Simulation summary

crystal, symmetry, system, theory, remark, result
tetragonal ZrO₂, -, -, PBE+U, -, lowest optical-branch frequency at the BZ center (negative for an imaginary mode) 73.25 1/cm
B₃N₂P, Cm, +1.2% strain applied along the [010] axis, DFT (PBEsol), -, cell parameter a 10.17 Å; lattice parameter b 2.795 Å; c-axis length 6.754 Å; crystallographic density Dx 3.294 g cm⁻³; average distance from each atom to its closest neighbor 1.638 Å; shortest B–neighbor distance in the first coordination shell 1.541 Å
bayerite H₃AlO₃, P2₁/c, -3% equibiaxial strain in (100), PBE+D3(BJ), -, cell volume per atom 6.8 Å^3/atom
niobium iron boride (NbFeB), P6̄2m, -, r2SCAN meta-GGA, -, electronic density of states near the Fermi level (within about 0.2 eV) 0.433 states/eV per atom
dysprosium rhodium carbide (DyRh₃C), Pm3̄m, -, DFT (PBE), -, electronic density of states near the Fermi level (within about 0.2 eV) 3.269 states/eV per atom; spin polarisation of the electronic states near the Fermi level -94.82 %; maximum spin magnetic moment on a single atom 4.830 Bohr magnetons
α-NiS, P63/mmc, +1% uniaxial strain along [1-100], DFT-LDA, -, electronic density of states near the Fermi level (within about 0.2 eV) 0.605 states/eV per atom; strain-induced change in total energy 0.363 meV/atom; uniaxial tensile stress (negative in compression) 0.957 GPa
Al₃GaSb₂As₂, Pm, +2% strain applied along the [010] axis, DFT (PBEsol), -, strain-induced change in total energy 2.730 meV/atom; uniaxial tensile stress (negative in compression) 1.695 GPa
V₃Te₂Se, P6̄m2, -, DFT (PBEsol), -, electronic density of states near the Fermi level (within about 0.2 eV) 0.899 states/eV per atom; spin polarisation of the electronic states near the Fermi level 50.39 %; maximum spin magnetic moment on a single atom 1.878 Bohr magnetons
tungsten molybdenum oxide (W₂MoO₉), Cmmm, -, RPBE, doubtful: it includes the strain energy of another functional's geometry, formation energy -1.91 eV atom⁻¹
hafnium zirconium titanium oxide (HfZr₂TiO₈), Cm, -1.2% strain applied along the [100] axis, DFT (PBEsol), -, cell volume per atom 13.3 Å^3/atom
Fe-Co-Mn-Ni compound FeCoMnNi, Pmmm, +2% strain applied along the [100] axis, DFT (PBEsol), -, cell volume per atom 10.4 Å^3/atom
PtSSe, Cm, Cm ordering, r2SCAN meta-GGA, doubtful: it includes the strain energy of another functional's geometry, ΔE vs. P3m1 order -5.625 meV/atom
V₂Se₃Te, Pmn2₁, -, PBE+D3(BJ), -, formation energy -0.58 eV atom⁻¹
half-Heusler CdCuSb, -, -, DFT (PBEsol), -, electronic density of states near the Fermi level (within about 0.2 eV) 0.310 states/eV per atom; average band velocity magnitude at EF 8.687 10⁵ m/s
hafnium zirconium tungsten silicide (HfZrW₂Si₂), P6̄2m, -, revTPSS, doubtful, electronic density of states near the Fermi level (within about 0.4 eV) 0.814 states/eV per atom
Tl₂ClI, -, "sheet, under an in-plane biaxial strain of +6%", DFT-LDA, doubtful, electron affinity 3.30 eV